Computed values

We ran LAK on r2SCAN geometries on a Zn atom (with a share of the trapped electrons; neighbours O at 1.98, 2.08 and 2.16 Å; H at 2.02 Å; nearest metal Ga at 2.60 Å; 1.64 Å from the defect) at an O vacancy with one H 2.0 Å away (charge -1; as H on metal; the missing O was bonded to 2 Ga and 2 Zn; the metals nearest to the vacant site are Ga at 1.5 Å, Zn at 1.6 Å, Ga at 2.0 Å, Zn at 2.7 Å and Zn at 2.8 Å) in amorphous Ga-Zn mixed oxide with a molar Ga-to-Zn ratio of 2:1 (remark: such values missed their lab check; a learned potential made the glass; metals trap two of the electrons) and found that its ⁶⁷Zn quadrupole coupling constant (C_Q) is -18.4 MHz and its quadrupolar asymmetry parameter ηQ is 0.51.
When a Zn atom (bonded to 4 O; 3.47 Å from the defect) at interstitial H (charge +1; as a hydroxyl; nearest metals Ga at 2.5 Å, In at 2.6 Å, In at 2.7 Å, Ga at 2.9 Å and Zn at 3.0 Å) in amorphous In-Ga-Zn-O (In:Ga:Zn = 1:1:2) is calculated with LAK on r2SCAN geometries (remark: such values missed their lab check; a learned potential made the glass), the ⁶⁷Zn quadrupole coupling constant (C_Q) is -19.0 MHz.
We ran HSE06 on r2SCAN geometries on a Zn atom (bonded to 4 O at 1.91 to 2.33 Å) in amorphous In-Ga-Zn oxide (In:Ga:Zn = 1:4:1) (defect-free, quenched sample 3) (remark: such values missed their lab check; a learned potential made the glass) and found that its ⁶⁷Zn quadrupole coupling constant (C_Q) is -44.2 MHz.
We ran r²SCAN on a Zn atom (bonded to 4 O; 3.51 Å from the defect) at an O vacancy holding one H (charge +1; as H on metal; the missing O was bonded to 1 Ga and 3 Zn; nearest metals Zn at 1.8 Å, Zn at 1.9 Å, Zn at 2.8 Å, Ga at 3.0 Å and Zn at 3.2 Å) in amorphous Ga-Zn oxide (Ga:Zn = 1:2) (remark: such values missed their lab check; a learned potential made the glass; includes a lasting rearrangement of the glass) and found that its ⁶⁷Zn quadrupole coupling constant (C_Q) is -39.4 MHz and its quadrupolar asymmetry parameter ηQ is 0.70.
When a Zn atom (bonded to 5 O; 2.85 Å from the defect) at interstitial H (charge -1; as H on metal; nearest metals Zn at 1.9 Å, In at 2.0 Å, Zn at 2.1 Å, Zn at 2.8 Å and In at 3.3 Å) in amorphous In-Zn mixed oxide with a molar In-to-Zn ratio of 2:1 is calculated with r²SCAN (remark: such values missed their lab check; a learned potential made the glass; usually not the lowest form at this charge), the ⁶⁷Zn quadrupole coupling constant (C_Q) is -23.3 MHz and the quadrupolar asymmetry parameter ηQ is 0.26.
When a Zn atom (bonded to 4 O; 2.54 Å from the defect) at interstitial H (charge -1; as a hydroxyl; nearest metals Zn at 2.5 Å, Zn at 2.8 Å, In at 2.8 Å, In at 2.8 Å and Zn at 2.8 Å) in amorphous In-Ga-Zn-O (In:Ga:Zn = 5:1:3) is calculated with LAK on r2SCAN geometries (remark: such values missed their lab check; a learned potential made the glass; it may ionize in a larger cell; metals trap two of the electrons, and in HSE06 such forms are almost never as stable as charge +1; includes a lasting rearrangement of the glass), the ⁶⁷Zn quadrupole coupling constant (C_Q) is 27.0 MHz.
When a Zn atom (bonded to 4 O; 4.00 Å from the defect) at an O vacancy (charge 0; the missing O was bonded to 2 Ga and 1 Zn; nearest metals Ga at 1.4 Å, Zn at 1.9 Å, Ga at 2.0 Å, Ga at 3.3 Å and Ga at 3.4 Å) in amorphous Ga-Zn mixed oxide with a molar Ga-to-Zn ratio of 1:1 is calculated with HSE06 on r2SCAN geometries (remark: such values missed their lab check; a learned potential made the glass), the ⁶⁷Zn quadrupole coupling constant (C_Q) is -14.2 MHz.
When a Zn atom (bonded to 3 O; to 4 O without the defect; 1.60 Å from the defect) at an O vacancy with one H 3.4 Å away (charge -1; as H on metal; the missing O was bonded to 3 In and 1 Zn; the metals nearest to the vacant site are Zn at 1.6 Å, In at 1.9 Å, In at 1.9 Å, In at 2.8 Å and In at 3.4 Å) in amorphous In-Zn mixed oxide with a molar In-to-Zn ratio of 1:1 is calculated with HSE06 on r2SCAN geometries (remark: such values missed their lab check; a learned potential made the glass; it may ionize in a larger cell; metals trap two of the electrons, and in HSE06 such forms are almost never as stable as charge +1), the ⁶⁷Zn quadrupole coupling constant (C_Q) is -16.9 MHz.
When a Zn atom (bonded to 4 O at 1.88 to 2.01 Å) in amorphous In-Ga-Zn-O (In:Ga:Zn = 3:2:1) (defect-free, quenched sample 3) is calculated with r²SCAN (remark: such values missed their lab check; a learned potential made the glass), the ⁶⁷Zn quadrupole coupling constant (C_Q) is -23.2 MHz and the quadrupolar asymmetry parameter ηQ is 0.39.
When a Zn atom (bonded to 4 O at 1.88 to 2.02 Å) in amorphous In-Zn mixed oxide with a molar In-to-Zn ratio of 1:5 (defect-free, quenched sample 4) is calculated with r²SCAN (remark: such values missed their lab check; a learned potential made the glass), the ⁶⁷Zn quadrupole coupling constant (C_Q) is -22.8 MHz and the quadrupolar asymmetry parameter ηQ is 0.73.
We ran HSE06 on r2SCAN geometries on a Zn atom (bonded to 5 O at 1.93 to 2.48 Å) in amorphous In-Ga-Zn-O (In:Ga:Zn = 1:2:1) (defect-free, quenched sample 6) (remark: such values missed their lab check; a learned potential made the glass) and found that its ⁶⁷Zn quadrupole coupling constant (C_Q) is -14.9 MHz.
We ran HSE06 on r2SCAN geometries on a Zn atom (bonded to 4 O at 1.95 to 2.21 Å) in amorphous In-Ga-Zn oxide (In:Ga:Zn = 2:1:3) (defect-free, quenched sample 6) (remark: such values missed their lab check; a learned potential made the glass) and found that its ⁶⁷Zn quadrupole coupling constant (C_Q) is 29.4 MHz.
When a Zn atom (bonded to 4 O; 3.47 Å from the defect) at an O vacancy holding two H (charge 0; as two H on metals; the missing O was bonded to 1 Ga and 3 Zn; nearest metals Ga at 1.8 Å, Zn at 2.0 Å, Zn at 2.7 Å, Zn at 2.8 Å and Zn at 3.1 Å) in amorphous Ga-Zn mixed oxide with a molar Ga-to-Zn ratio of 1:5 is calculated with r²SCAN (remark: such values missed their lab check; a learned potential made the glass), the ⁶⁷Zn quadrupole coupling constant (C_Q) is 17.8 MHz and the quadrupolar asymmetry parameter ηQ is 0.63.
We ran r²SCAN on a Zn atom (bonded to 4 O; 2.00 Å from the defect) at an O vacancy (charge +2; the missing O was bonded to 1 In and 3 Zn; nearest metals Zn at 1.8 Å, Zn at 2.0 Å, Zn at 2.2 Å, In at 2.4 Å and Ga at 3.5 Å) in amorphous In-Ga-Zn-O (In:Ga:Zn = 1:1:4) (remark: such values missed their lab check; a learned potential made the glass) and found that its ⁶⁷Zn quadrupole coupling constant (C_Q) is -25.9 MHz and its quadrupolar asymmetry parameter ηQ is 0.75.
When a Zn atom (bonded to 4 O at 1.95 to 1.99 Å) in amorphous In-Zn oxide (In:Zn = 1:2) (defect-free, quenched sample 4) is calculated with HSE06 on r2SCAN geometries (remark: such values missed their lab check; a learned potential made the glass), the ⁶⁷Zn quadrupole coupling constant (C_Q) is 8.2 MHz.
We ran HSE06 on r2SCAN geometries on a Zn atom (bonded to 4 O; 3.71 Å from the defect) at an O vacancy (charge 0; the missing O was bonded to 4 In; nearest metals In at 1.7 Å, In at 2.0 Å, In at 2.5 Å, In at 2.9 Å and Zn at 3.7 Å) in amorphous In-Ga-Zn-O (In:Ga:Zn = 10:1:1) (remark: such values missed their lab check; a learned potential made the glass; the sign means little, as η is near 1) and found that its ⁶⁷Zn quadrupole coupling constant (C_Q) is -17.0 MHz.
We ran HSE06 on r2SCAN geometries on a Zn atom (bonded to 4 O; 3.02 Å from the defect) at interstitial H (charge -1; as H on metal; nearest metals Ga at 1.7 Å, In at 1.8 Å, Zn at 3.0 Å, In at 3.0 Å and Zn at 3.1 Å) in amorphous In-Ga-Zn-O (In:Ga:Zn = 2:1:2) (remark: such values missed their lab check; a learned potential made the glass; usually not the lowest form at this charge; includes a lasting rearrangement of the glass) and found that its ⁶⁷Zn quadrupole coupling constant (C_Q) is 15.6 MHz.
We ran HSE06 on r2SCAN geometries on a Zn atom (bonded to 4 O and 1 H; to 4 O without the defect; 2.05 Å from the defect) at an O vacancy holding one H (charge -1; as H on metal; the missing O was bonded to 1 In and 3 Zn; nearest metals Zn at 1.7 Å, Zn at 1.9 Å, In at 2.0 Å, Zn at 2.1 Å and Zn at 3.3 Å) in amorphous In-Ga-Zn oxide (In:Ga:Zn = 3:1:2) (remark: such values missed their lab check; a learned potential made the glass; it may ionize in a larger cell; metals trap two of the electrons, and in HSE06 such forms are almost never as stable as charge +1) and found that its ⁶⁷Zn quadrupole coupling constant (C_Q) is 21.3 MHz.
We ran HSE06 on r2SCAN geometries on a Zn atom (bonded to 4 O; 2.19 Å from the defect) at an O vacancy (charge +2; the missing O was bonded to 1 In and 3 Zn; nearest metals Zn at 2.2 Å, Zn at 2.2 Å, Zn at 2.3 Å, In at 2.4 Å and Zn at 3.0 Å) in amorphous In-Ga-Zn-O (In:Ga:Zn = 1:3:6) (remark: such values missed their lab check; a learned potential made the glass; includes a lasting rearrangement of the glass) and found that its ⁶⁷Zn quadrupole coupling constant (C_Q) is 21.0 MHz.
We ran HSE06 on r2SCAN geometries on a Zn atom (with a share of the trapped electrons; neighbours O at 1.96, 2.07 and 2.16 Å; nearest metal Ga at 2.42 Å; 1.78 Å from the defect) at an O vacancy with one H 2.2 Å away (charge -1; as H on metal; the missing O was bonded to 1 In, 1 Ga and 2 Zn; the metals nearest to the vacant site are Ga at 1.7 Å, Zn at 1.8 Å, Zn at 2.3 Å, In at 2.4 Å and Zn at 2.9 Å) in amorphous InGaZnO4 (cooled at 3 K/ps) (remark: such values missed their lab check; a learned potential made the glass; metals trap two of the electrons, and in HSE06 such forms are almost never as stable as charge +1) and found that its ⁶⁷Zn quadrupole coupling constant (C_Q) is 24.4 MHz and its quadrupolar asymmetry parameter ηQ is 0.74.
When a Zn atom (bonded to 3 O at 1.88 to 1.93 Å) in amorphous In-Ga-Zn-O (In:Ga:Zn = 3:1:1) (defect-free, quenched sample 6) is calculated with HSE06 on r2SCAN geometries (remark: such values missed their lab check; a learned potential made the glass), the ⁶⁷Zn quadrupole coupling constant (C_Q) is 51.5 MHz.
When a Zn atom (bonded to 4 O at 1.93 to 1.99 Å) in amorphous In-Ga-Zn-O (In:Ga:Zn = 5:1:6) (defect-free, quenched sample 7) is calculated with r²SCAN (remark: such values missed their lab check; a learned potential made the glass), the ⁶⁷Zn quadrupole coupling constant (C_Q) is -19.6 MHz and the quadrupolar asymmetry parameter ηQ is 0.04.
When a Zn atom (bonded to 5 O; to 4 O without the defect; 2.45 Å from the defect) at interstitial H (charge -1; as a hydroxyl; nearest metals Zn at 2.5 Å, Ga at 2.5 Å, Ga at 2.5 Å, Ga at 2.6 Å and Ga at 2.8 Å) in amorphous Ga-Zn mixed oxide with a molar Ga-to-Zn ratio of 5:1 is calculated with r²SCAN (remark: such values missed their lab check; a learned potential made the glass; metals trap two of the electrons; includes a lasting rearrangement of the glass), the ⁶⁷Zn quadrupole coupling constant (C_Q) is -18.5 MHz and the quadrupolar asymmetry parameter ηQ is 0.54.
When a Zn atom (bonded to 3 O at 1.85 to 1.96 Å) in amorphous In-Ga-Zn-O (In:Ga:Zn = 2:3:1) (defect-free, quenched sample 3) is calculated with HSE06 on r2SCAN geometries (remark: such values missed their lab check; a learned potential made the glass), the ⁶⁷Zn quadrupole coupling constant (C_Q) is 48.9 MHz.